{"formula": "Cd3N2", "sg": "P63/mmc", "xc": "DFT (PBEsol)", "remark": "without LO-TO splitting", "highest optical phonon frequency at Γ [cm^-1]": 452}
{"formula": "V3C2N", "sg": "No. 71", "case": "(001) plane strained biaxially by +0.5%", "xc": "HSE06 hybrid DFT", "remark": "without LO-TO splitting", "highest optical phonon frequency at Γ [cm^-1]": 711}
{"formula": "NaLa2TaO6", "sg": "No. 14", "xc": "r2SCAN meta-GGA", "remark": "without LO-TO splitting", "highest optical phonon frequency at Γ [cm^-1]": 737}
{"formula": "CsKLi2S2", "sg": "No. 99", "xc": "DFT (PBEsol)", "remark": "without LO-TO splitting", "highest optical phonon frequency at Γ [cm^-1]": 398}